Compound  Space group  Case  Functional  Remark  Result
Mg3ZnSe4  P-43m  Zn on Se's site  r2SCAN+rVV10 with HSE06 band edges  further charges may be stable  number of unpaired electrons per defect of charge +4 0.00; number of unpaired electrons per defect of charge +2 0.00; number of unpaired electrons per defect of charge +1 1; number of unpaired electrons per defect of charge 0 0.00; number of unpaired electrons per defect of charge -1 1
NH4ScAs2O7  P2_1/c  scandium on the arsenic site, site multiplicity 4, Wyckoff letter e, coordinates 0.44 0.63 0.69  r2SCAN with HSE06 band edges  further charges may be stable; The perfect crystal gains by a distortion that a defect or a carrier set off in another calculation, so it is probably unstable at 0 K, and these numbers are for the undistorted form; From another starting structure this defect rearranged the whole cell, so a lower form exists, its energies are upper limits, and its levels may be wrong  number of unpaired electrons per defect of charge 0 0.00; number of unpaired electrons per defect of charge -1 1; number of unpaired electrons per defect of charge -2 0.00
Cu2MgSiSeS3  Cm  Si vacancy  r2SCAN with HSE06 band edges  further charges may be stable  number of unpaired electrons per defect of charge -4 0.00
thoreaulite (SnTa2O6)  -  tin vacancy  r2SCAN with HSE06 band edges  further charges may be stable  number of unpaired electrons per defect of charge -1 1; number of unpaired electrons per defect of charge -2 0.00
zinc tetraphosphide  P4_12_12  substitutional carbon impurity at the phosphorus site, on the 8b lattice site at 0.07, 0.68, 0.8  r2SCAN with HSE06 band edges  further charges may be stable  number of unpaired electrons per defect of charge 0 1; number of unpaired electrons per defect of charge -1 0.00
2H-tungsten diselenide  -  tungsten vacancy  r2SCAN+rVV10 with HSE06 band edges  -  number of unpaired electrons per defect of charge 0 2; number of unpaired electrons per defect of charge -1 3; number of unpaired electrons per defect of charge -2 0.00; number of unpaired electrons per defect of charge -3 1
neodymium hydroxysulfate  P2_1/c  substitutional nitrogen impurity at the oxygen site, site multiplicity 4, Wyckoff letter e, coordinates 0.2 0.07 0.95  r2SCAN with HSE06 band edges  -  number of unpaired electrons per defect of charge +3 0.00; number of unpaired electrons per defect of charge +2 1; number of unpaired electrons per defect of charge +1 0.00; number of unpaired electrons per defect of charge 0 1; number of unpaired electrons per defect of charge -1 0.00
GeSiS3  P2_1/c  silicon on the germanium site  r2SCAN+rVV10 with HSE06 band edges  further charges may be stable  number of unpaired electrons per defect of charge +2 0.00; number of unpaired electrons per defect of charge +1 1; number of unpaired electrons per defect of charge 0 0.00; number of unpaired electrons per defect of charge -2 0.00
CaFe2O4-type BaLa2O4  -  oxygen vacancy, crystallographic site 4c, frac. coords. [0.49, 0.25, 0.28]  r2SCAN with HSE06 band edges  further charges may be stable  number of unpaired electrons per defect of charge +2 0.00; number of unpaired electrons per defect of charge +1 1; number of unpaired electrons per defect of charge 0 0.00
chalcopyrite GaAs0.5P0.5  -  arsenic on the gallium site  r2SCAN with HSE06 band edges  -  number of unpaired electrons per defect of charge +2 0.00; number of unpaired electrons per defect of charge +1 1; number of unpaired electrons per defect of charge 0 0.00; number of unpaired electrons per defect of charge -1 1; number of unpaired electrons per defect of charge -2 0.00
ZrSi2O6  C2/c  Si vacancy  r2SCAN with HSE06 band edges  further charges may be stable  number of unpaired electrons per defect of charge +3 1; number of unpaired electrons per defect of charge +2 0.00; number of unpaired electrons per defect of charge +1 1; number of unpaired electrons per defect of charge 0 0.00; number of unpaired electrons per defect of charge -2 0.00; number of unpaired electrons per defect of charge -4 0.00
barium dititanate  Pnma  substitutional carbon impurity at the oxygen site, crystallographic site 4c, frac. coords. [0.33, 0.25, 0.07]  r2SCAN with HSE06 band edges  further charges may be stable  number of unpaired electrons per defect of charge +4 0.00; number of unpaired electrons per defect of charge +3 1; number of unpaired electrons per defect of charge +2 0.00; number of unpaired electrons per defect of charge -1 1; number of unpaired electrons per defect of charge -2 0.00